DFT results

Task: estimate the PBEsol ΔSCF on r2SCAN+rVV10 geometries result for a surface Rh atom (bonded to 9 Rh, and to Cl of the adsorbate; level with the adsorbate-free surface's top heavy atom; one of 6 alike) beside the adsorbed product of the step TiCl3* → TiCl2* + Cl* (earlier: TiCl4 dissociates at its bond to Cl) on adsorbate-free Rh (111) facet (adsorption density 1.01 nm⁻²) (remark: its lab check passed, but had no case like this; the product may have lower forms).
Answer: E_B(Rh 3d5/2) (E_F = 0, calibrated to one experimental line) 306.90 eV and E_B(Rh 3d5/2) − E_B(substrate Rh 3d5/2) -0.32 eV